DFT results

Crystal, Space group, Method, Enthalpy of formation [eV per atom]
WNi2Si3 (tungsten nickel silicide), Pmc21, DFT-PBEsol, -0.48